Calculated properties

According to LDA, indium antimonide (uniaxial strain ε = +3.6% along [110]) has a lowest optical phonon frequency at Γ (imaginary shown as negative) of 171.8 cm⁻¹.
According to HISS+SOC, Cs2PbCl6 (P-3m1) has a lowest optical phonon frequency at Γ (imaginary shown as negative) of 36.43 cm⁻¹.
According to GFN1-xTB (tight binding), HfPt₇ (Fm3̄m) has a lowest optical phonon frequency at Γ (imaginary shown as negative) of 58.06 cm⁻¹.
According to LDA, CdInPTe (R3m) has a lowest optical phonon frequency at Γ (imaginary shown as negative) of 35.80 cm⁻¹.